Computed values

formula & case & theory & remark & ΔBE(Zn 2p3/2) vs. the substrate peak [eV] & Zn 2p3/2 initial-state shift vs. the substrate line [eV] \\
\hline
hydroxylated (0001) surface of wurtzite ZnO with 5.6 bridging OH groups per nm² & surface Zn atom (bonded to 3 O, and to N of the adsorbate; 1.2 Å below the adsorbate-free surface's top heavy atom; one of 2 alike) beside the adsorbed product of the step O-H* + Sn(tBu)(NMe2)3 → O-Sn(tBu)(NMe2)2* + HNMe2, coverage 0.92 per nm² & r2SCAN ΔSCF on r2SCAN+rVV10 geometries & its lab check passed, but had no case like this; the slab has an unscreened polarization field; the slab's own field lowers the top's lines by roughly 0.2 eV against the substrate's; the product may have lower forms & 0.09 & 0.14 \\